Simulation summary

DFT (r2SCAN) gives tetragonal Sc2Ti2CSb2 (I4/mmm) a ΔH_f of -0.9 eV atom⁻¹.

DFT (r2SCAN) predicts that Ca3WN3 (P63/m) has a shortest W–N bond length of 1.86 Å and a shortest Ca–N bond length of 2.45 Å.

r2SCAN+rVV10 predicts that rhombohedral C6H14Cl6N2Pt (R-3m) has an avg. Bader charge (N) of -1.07 e, an avg. Bader charge (H) of 0.16 e, an avg. Bader charge (Pt) of 1.08 e, an avg. Bader charge (C) of 0.26 e and an avg. Bader charge (Cl) of -0.46 e.

r2SCAN + SOC predicts that C34H28O16 (P-1) has a band gap E_g including spin-orbit coupling (r2SCAN) of 1.16 eV.

DFT (r2SCAN) predicts that orthorhombic Nb12ZnAl3 (Pmmm) has an avg. Bader charge (Nb) of 0.12 e, an avg. Bader charge (Zn) of -0.81 e and an avg. Bader charge (Al) of -0.21 e.

r2SCAN+U+rVV10 predicts that triclinic C4H16Cl2CuN4O8 (P-1) has a zz component of the Cu electric-field-gradient tensor in its principal axis system of -7.57 ×10²¹ V/m², an electric field gradient asymmetry η at the copper nucleus of 0.20, an absolute value of the nuclear quadrupole coupling constant of copper of 40.3 MHz, a highest zero-field quadrupole resonance frequency of the Cu nuclei of 20.3 MHz, a zz component of the Cl electric-field-gradient tensor in its principal axis system of 1.03 ×10²¹ V/m² and an electric field gradient asymmetry η at the chlorine nucleus of 0.22.

DFT (r2SCAN) predicts that NpIn7 (Fm-3m) has an unscreened plasma frequency of 5.02 eV, an rms electron group velocity at E_F of 7.01 ×10⁵ m/s and a bulk resistivity × electron mean free path of 15.2 ×10⁻¹⁶ Ω m².

DFT (r2SCAN) gives cubic Rb2LiInF6 (Fm-3m) a ΔE(VB1–VB2) of 0.00 eV.